Ti2ZrHf2N5 [I4/mmm] by rSCAN → ΔHf -1.97 eV per atom
ZrSiC2 [P63mc], (10-10) facet, thickness t = 14.2 Å by DFT-PBEsol → electron affinity 3.00 eV